rev-vdW-DF2//r2SCAN+rVV10 predicts that the reaction PCl3(g) → PCl2* + Cl* (dissociative adsorption) at two bonded surface atoms (bare Ge and bare Ge) on otherwise H-covered Ge(110) (1.36 nm² cell) (remark: not checked against measurements) has an adsorption energy before reaction (negative if bound) of -0.41 eV and a ΔE_rxn from the separated reactants to the product of -1.87 eV. r2SCAN meta-GGA predicts that Au_Ta in hexagonal Ta5N6 (space group P6_3/mcm) (most stable of the symmetry-inequivalent sites) (remark: not checked against measurements; the ideal crystal is unstable in this method) has a defect formation energy of dissolved Au, chemical potentials fixed by bulk Au and bulk Ta of 5.41 eV. DFT (PBEsol) predicts that polar orthorhombic (Pca21) Hf0.5Zr0.5O2 (clamped to the polar phase's (011) plane at +1% biaxial strain, in its own lowest orientation, one quasi-random Hf16Zr16O64 cell) (remark: not checked against measurements) has a min(apc, bpc, cpc) of 5.035 Å, a bpc (apc ≤ bpc ≤ cpc) of 5.064 Å and a long-axis lattice parameter of the pseudocubic cell of 5.295 Å. r2SCAN-D4/SMD//B3LYP-D4 with no outer waters and a literature proton hydration energy gives the deprotonation of [Cr(NO3)(H2O)5]²⁺ in water to give [Cr(NO3)(OH)(H2O)4]⁺ and H⁺ (ligand, in any protonation state: nitrate) (remark: the same calculation in ωB97M-V/SMD missed its lab check; the method's mean absolute error on like measurements is 4.0 log units; a structure keeps a stray imaginary mode) an acid dissociation constant (pKa) at 25 °C of -2.7. DD-PBE0 on r2SCAN geometries gives an additional germanium atom in the amorphous ZrO2 matrix (q = +4, midgap Fermi level, mean over the most stable site in each supercell) (remark: not checked against measurements; a learned potential made the glass) a solution energy relative to a free Ge atom of -4.72 eV. r2SCAN with HSE06 band edges + a polaron self-interaction correction gives Ba on Y's site in YAG (Y3Al5O12) (space group Ia-3d) (remark: such peaks were too low in GaN; this method missed its lab check on levels) a PL peak position for radiative electron capture by the 0 charge state of 3.67 eV. r2SCAN ΔSCF on r2SCAN+rVV10 geometries predicts that an N atom (bonded to 2 C and Si, and to Cu of the surface) of intact adsorbed trimethyl(pyrrolidino)silane on clean (111) surface of copper (surface concentration Γ = 0.67 nm⁻²) (remark: not checked against measurements) has a core-level N 1s binding-energy shift (relative to N bonded to 2 C and Si in gaseous SiMe3(NC4H8), after adding the adsorbate-free surface's work function) of 0.08 eV, an initial-state part of the N 1s shift (relative to N bonded to 2 C and Si in gaseous SiMe3(NC4H8), after adding the adsorbate-free surface's work function) of 2.33 eV and a final-state (screening) part of the N 1s shift (relative to N bonded to 2 C and Si in gaseous SiMe3(NC4H8), after adding the adsorbate-free surface's work function) of -2.25 eV. LAK with a full core hole on r2SCAN geometries gives an O atom (neighbours Ga at 1.83 Å (which has 5 O), In at 2.04 Å (5 O), In at 2.18 Å (6 O)) in amorphous oxide with a metal composition of In:Ga:Zn = 2:3:1 (melt-quench model no. 5, without defects, 1 eV smearing, energy calibration from the experimental ZnO peak position) (remark: such values missed their lab check; a learned potential made the glass) an onset energy of the oxygen K-edge NEXAFS spectrum at the 0.25 Mb level of 531.57 eV, a center of mass of the O K-edge XAS spectrum between 528 and 548 eV of 538.78 eV, an O K-edge XANES peak energy (peak 1 of 4) of 532.8 eV, an O K-edge photoabsorption peak location (no. 2 of 4) of 538.1 eV, an O K-edge XANES peak position (peak 3 of 4) of 540.5 eV and a location of the 4th of 4 maxima in the O K-edge absorption cross-section of 546.2 eV.